At the r²SCAN level, Zr solute atom in the Σ9 (221)/[1-10] symmetric tilt GB of face-centred cubic Rh (Rh substitutional site, 3.6 Å off the boundary plane, 1 solute/0.87 nm²) (remark: this method missed its lab check) shows a segregation energy ΔE_seg from a bulk Rh substitutional site (negative if bound) of -0.30 eV.